WMoGeSi3 (#38) by PBEsol => formation energy per atom -0.4 eV atom⁻¹
SrAl2TiO6 (P4/mmm), on the lattice of SrAl2PbO6 by r2SCAN => mean NN distance 2.012 Å, mean bond length between the Ti site and its 12 nearest neighbours 2.546 Å